crystal  symmetry  theory  result
LaCrO4Cl  C2/m  r2SCAN  La-site Vzz 0.70 ×10²¹ V/m²; electric field gradient asymmetry η at the lanthanum nucleus 0.59; size of the La NMR quadrupolar coupling CQ 3.50 MHz; highest nuclear quadrupole resonance frequency of lanthanum 0.723 MHz; Cr-site Vzz 3.32 ×10²¹ V/m²; electric field gradient asymmetry η at the chromium nucleus 0.31
monoclinic AgNpO4  P2_1/c  r2SCAN  m* of holes at 8° from the normal to (100) 1.5 m_e; mh* (∥ b) 5.7 m_e; hole effective mass at 8° from the c axis 6.4 m_e
Ag2SnTe2  C2/c  r2SCAN+rVV10  ΔHf -0.06 eV per atom
monoclinic FrBiO2  C2/c  r2SCAN with spin–orbit coupling  energy separation of the spin-split valence bands 0.00 meV; VB spin-splitting coefficient α 0.00 eV Å; spin splitting of the conduction band 0.00 meV; k-linear conduction-band spin-splitting coefficient 0.00 eV Å
tetragonal Mg2Pt  I4/mcm  r2SCAN  mean atoms-in-molecules (AIM) charge on Mg 1.46 e; mean atoms-in-molecules (AIM) charge on Pt -2.93 e
monoclinic Na2ZnPH  P2_1/m  r2SCAN  mean atoms-in-molecules (AIM) charge on Na 0.83 e; mean atoms-in-molecules (AIM) charge on Zn 0.53 e; mean atoms-in-molecules (AIM) charge on P -1.55 e; mean atoms-in-molecules (AIM) charge on H -0.64 e
rhombohedral GaZr4Se8  R-3m  r2SCAN+rVV10  L* 71; CIELAB a* -10; b* value 9; chroma C* 13
Ni8Pd  I4/mmm  r2SCAN  shear modulus G 98.3 GPa; modulus of elasticity in tension 256 GPa; negative ratio of transverse to axial strain 0.30; volumetric mass density 9.61 g/cm3; K 214 GPa; elastic anisotropy (universal index) 0.63